crystal; symmetry; case; functional; remark; result
Ni8Bi8SI; P4, No. 75; r2SCAN structure; r2SCAN + SOC; -; "G/A (ballistic) across (001) 0.404 ×10¹⁵ S/m²; G/A (ballistic) across (100) 0.130 ×10¹⁵ S/m²; G/A (ballistic) across (110) 0.138 ×10¹⁵ S/m²; G/A (ballistic) across (101) 0.376 ×10¹⁵ S/m²; G/A (ballistic) across (111) 0.353 ×10¹⁵ S/m²"
FeB-type YNi; -; r2SCAN structure, axes b < c < a; r2SCAN + SOC; -; "G/A (ballistic) across (001) 0.352 ×10¹⁵ S/m²; G/A (ballistic) across (100) 0.495 ×10¹⁵ S/m²; G/A (ballistic) across (010) 0.554 ×10¹⁵ S/m²; G/A (ballistic) across (110) 0.570 ×10¹⁵ S/m²; G/A (ballistic) across (101) 0.424 ×10¹⁵ S/m²; G/A (ballistic) across (011) 0.489 ×10¹⁵ S/m²"
BaAu; Pnma, No. 62; r2SCAN structure, axes b < c < a; r2SCAN + SOC; -; G/A (ballistic) across (111) 0.250 ×10¹⁵ S/m²
CaAuCd; Pnma, No. 62; r2SCAN structure, axes b < a < c; r2SCAN; -; "G/A (ballistic) across (001) 0.419 ×10¹⁵ S/m²; G/A (ballistic) across (100) 0.392 ×10¹⁵ S/m²; G/A (ballistic) across (010) 0.459 ×10¹⁵ S/m²; G/A (ballistic) across (110) 0.478 ×10¹⁵ S/m²; G/A (ballistic) across (101) 0.410 ×10¹⁵ S/m²; G/A (ballistic) across (011) 0.476 ×10¹⁵ S/m²"
La3InC; Pm-3m; r2SCAN structure; HSE06; -; "G/A (ballistic) across (001) 0.145 ×10¹⁵ S/m²; G/A (ballistic) across (110) 0.141 ×10¹⁵ S/m²; G/A (ballistic) across (111) 0.142 ×10¹⁵ S/m²"
LaRh; Cmcm, No. 63; r2SCAN structure, axes a < c < b; r2SCAN + SOC; -; "G/A (ballistic) across (001) 0.289 ×10¹⁵ S/m²; G/A (ballistic) across (100) 0.241 ×10¹⁵ S/m²; G/A (ballistic) across (010) 0.185 ×10¹⁵ S/m²; G/A (ballistic) across (110) 0.238 ×10¹⁵ S/m²; G/A (ballistic) across (101) 0.265 ×10¹⁵ S/m²; G/A (ballistic) across (011) 0.287 ×10¹⁵ S/m²"
Pd2Sn; Pnma; r2SCAN structure, axes b < a < c; r2SCAN; -; "G/A (ballistic) across (001) 0.465 ×10¹⁵ S/m²; G/A (ballistic) across (100) 0.546 ×10¹⁵ S/m²; G/A (ballistic) across (010) 0.578 ×10¹⁵ S/m²; G/A (ballistic) across (110) 0.577 ×10¹⁵ S/m²; G/A (ballistic) across (101) 0.505 ×10¹⁵ S/m²; G/A (ballistic) across (011) 0.554 ×10¹⁵ S/m²"
CoSb2; Pnnm; r2SCAN structure, axes c < a < b; PBEsol; -; G/A (ballistic) across (111) 0.366 ×10¹⁵ S/m²
CaRh2Ge2; I4/mmm, No. 139; r2SCAN structure; r2SCAN + SOC; -; "G/A (ballistic) across (001) 0.478 ×10¹⁵ S/m²; G/A (ballistic) across (100) 0.368 ×10¹⁵ S/m²; G/A (ballistic) across (110) 0.366 ×10¹⁵ S/m²; G/A (ballistic) across (101) 0.391 ×10¹⁵ S/m²; G/A (ballistic) across (111) 0.374 ×10¹⁵ S/m²"
YPd; Cmcm, No. 63; -; PBEsol; not checked against measurements; "G/A (ballistic) across (001) 0.748 ×10¹⁵ S/m²; G/A (ballistic) across (100) 0.575 ×10¹⁵ S/m²; G/A (ballistic) across (010) 0.430 ×10¹⁵ S/m²; G/A (ballistic) across (110) 0.582 ×10¹⁵ S/m²; G/A (ballistic) across (101) 0.699 ×10¹⁵ S/m²; G/A (ballistic) across (011) 0.704 ×10¹⁵ S/m²"
BaNi12B6; R-3m; r2SCAN structure; PBEsol; -; "G/A (ballistic) across (0001) 0.447 ×10¹⁵ S/m²; G/A (ballistic) across (10-10) 0.496 ×10¹⁵ S/m²; G/A (ballistic) across (11-20) 0.486 ×10¹⁵ S/m²; G/A (ballistic) across (10-11) 0.464 ×10¹⁵ S/m²"
YRhGe; Pnma; r2SCAN structure, axes b < a < c; HSE06; -; G/A (ballistic) across (111) 0.325 ×10¹⁵ S/m²
TaB (tantalum monoboride); Cmcm, No. 63; r2SCAN structure, axes c < a < b; LAK; -; "G/A (ballistic) across (001) 0.553 ×10¹⁵ S/m²; G/A (ballistic) across (100) 0.439 ×10¹⁵ S/m²; G/A (ballistic) across (010) 0.545 ×10¹⁵ S/m²; G/A (ballistic) across (110) 0.456 ×10¹⁵ S/m²; G/A (ballistic) across (101) 0.483 ×10¹⁵ S/m²; G/A (ballistic) across (011) 0.555 ×10¹⁵ S/m²"
hexagonal close-packed zinc metal; -; r2SCAN structure; HSE06; -; "G/A (ballistic) across (0001) 0.847 ×10¹⁵ S/m²; G/A (ballistic) across (10-10) 0.704 ×10¹⁵ S/m²; G/A (ballistic) across (11-20) 0.751 ×10¹⁵ S/m²; G/A (ballistic) across (10-11) 0.763 ×10¹⁵ S/m²"
filled β-Mn-type Mo3Re2C; -; r2SCAN structure; PBEsol; -; "G/A (ballistic) across (001) 0.404 ×10¹⁵ S/m²; G/A (ballistic) across (110) 0.382 ×10¹⁵ S/m²; G/A (ballistic) across (111) 0.385 ×10¹⁵ S/m²"
CsCl-type MgAu; -; r2SCAN structure; PBEsol; -; "G/A (ballistic) across (001) 0.824 ×10¹⁵ S/m²; G/A (ballistic) across (110) 0.854 ×10¹⁵ S/m²; G/A (ballistic) across (111) 0.899 ×10¹⁵ S/m²"
Pt5Ga3; Cmmm, No. 65; r2SCAN structure, axes c < a < b; r2SCAN; the lattice has imaginary phonons at 295 K in one or more functionals; G/A (ballistic) across (111) 0.527 ×10¹⁵ S/m²
Sr4Bi3; I-43d, No. 220; r2SCAN structure; PBEsol; without dispersion, so weakly bound layers or chains may lie too far apart; "G/A (ballistic) across (001) 0.185 ×10¹⁵ S/m²; G/A (ballistic) across (110) 0.180 ×10¹⁵ S/m²; G/A (ballistic) across (111) 0.176 ×10¹⁵ S/m²"
Zr2Ni2Sn; P4/mbm, No. 127; -; RPBE; "not checked against measurements; the lattice has imaginary phonons at 295 K in one or more functionals"; "G/A (ballistic) across (001) 0.697 ×10¹⁵ S/m²; G/A (ballistic) across (100) 0.299 ×10¹⁵ S/m²; G/A (ballistic) across (110) 0.285 ×10¹⁵ S/m²; G/A (ballistic) across (101) 0.639 ×10¹⁵ S/m²; G/A (ballistic) across (111) 0.596 ×10¹⁵ S/m²; direction-averaged specific Sharvin conductance 0.449 ×10¹⁵ S/m²"
B2 MgRh; -; r2SCAN structure; r2SCAN + SOC; -; "G/A (ballistic) across (001) 0.955 ×10¹⁵ S/m²; G/A (ballistic) across (110) 0.960 ×10¹⁵ S/m²; G/A (ballistic) across (111) 0.992 ×10¹⁵ S/m²"
Chevrel-phase SnMo6Se8; -; r2SCAN structure; r2SCAN + SOC; -; "G/A (ballistic) across (0001) 0.131 ×10¹⁵ S/m²; G/A (ballistic) across (10-10) 0.104 ×10¹⁵ S/m²; G/A (ballistic) across (11-20) 0.103 ×10¹⁵ S/m²; G/A (ballistic) across (10-11) 0.116 ×10¹⁵ S/m²"
Li (metallic lithium); Fm-3m, No. 225; r2SCAN structure; PBEsol; -; "G/A (ballistic) across (001) 0.747 ×10¹⁵ S/m²; G/A (ballistic) across (110) 0.795 ×10¹⁵ S/m²; G/A (ballistic) across (111) 0.779 ×10¹⁵ S/m²"
MgAu2Ga; P63/mmc, No. 194; r2SCAN structure; HSE06; -; "G/A (ballistic) across (0001) 0.362 ×10¹⁵ S/m²; G/A (ballistic) across (10-10) 0.613 ×10¹⁵ S/m²; G/A (ballistic) across (11-20) 0.584 ×10¹⁵ S/m²; G/A (ballistic) across (10-11) 0.588 ×10¹⁵ S/m²"
La2Al3Ge4; Cmce; r2SCAN structure, axes a < c < b; r2SCAN; -; "G/A (ballistic) across (001) 0.226 ×10¹⁵ S/m²; G/A (ballistic) across (100) 0.341 ×10¹⁵ S/m²; G/A (ballistic) across (010) 0.169 ×10¹⁵ S/m²; G/A (ballistic) across (110) 0.329 ×10¹⁵ S/m²; G/A (ballistic) across (101) 0.324 ×10¹⁵ S/m²; G/A (ballistic) across (011) 0.210 ×10¹⁵ S/m²"
CaPtGa; Pnma, No. 62; r2SCAN structure, axes b < a < c; r2SCAN + SOC; -; G/A (ballistic) across (111) 0.482 ×10¹⁵ S/m²
Zr5Pt3; P63/mcm; r2SCAN structure; HSE06; -; "G/A (ballistic) across (0001) 0.459 ×10¹⁵ S/m²; G/A (ballistic) across (10-10) 0.207 ×10¹⁵ S/m²; G/A (ballistic) across (11-20) 0.206 ×10¹⁵ S/m²; G/A (ballistic) across (10-11) 0.419 ×10¹⁵ S/m²"
V3B4; Immm; -; r2SCAN; not checked against measurements; "G/A (ballistic) across (111) 0.804 ×10¹⁵ S/m²; direction-averaged specific Sharvin conductance 0.801 ×10¹⁵ S/m²"
IrIn2; Fddd; r2SCAN structure, axes a < b < c; r2SCAN; -; "G/A (ballistic) across (001) 0.487 ×10¹⁵ S/m²; G/A (ballistic) across (100) 0.595 ×10¹⁵ S/m²; G/A (ballistic) across (010) 0.492 ×10¹⁵ S/m²; G/A (ballistic) across (110) 0.560 ×10¹⁵ S/m²; G/A (ballistic) across (101) 0.587 ×10¹⁵ S/m²; G/A (ballistic) across (011) 0.493 ×10¹⁵ S/m²"
LiAg2Ge; Fm-3m, No. 225; r2SCAN structure; r2SCAN; -; "G/A (ballistic) across (001) 0.638 ×10¹⁵ S/m²; G/A (ballistic) across (110) 0.633 ×10¹⁵ S/m²; G/A (ballistic) across (111) 0.639 ×10¹⁵ S/m²"
Pd2Sb; Cmc21, No. 36; r2SCAN structure, axes a < c < b; r2SCAN + SOC; -; "G/A (ballistic) across (001) 0.248 ×10¹⁵ S/m²; G/A (ballistic) across (100) 0.280 ×10¹⁵ S/m²; G/A (ballistic) across (010) 0.254 ×10¹⁵ S/m²; G/A (ballistic) across (110) 0.280 ×10¹⁵ S/m²; G/A (ballistic) across (101) 0.274 ×10¹⁵ S/m²; G/A (ballistic) across (011) 0.253 ×10¹⁵ S/m²"
Zr5GaSn3; P63/mcm, No. 193; r2SCAN structure; r2SCAN; -; "G/A (ballistic) across (0001) 0.472 ×10¹⁵ S/m²; G/A (ballistic) across (10-10) 0.240 ×10¹⁵ S/m²; G/A (ballistic) across (11-20) 0.242 ×10¹⁵ S/m²; G/A (ballistic) across (10-11) 0.413 ×10¹⁵ S/m²"
YMg4Cu; Cmmm, No. 65; r2SCAN structure, axes c < a < b; HSE06; -; G/A (ballistic) across (111) 0.466 ×10¹⁵ S/m²